DFT results

According to DFT (LDA), a 2D slab of stannic oxide (SnO2) has an electron affinity of 6.22 eV.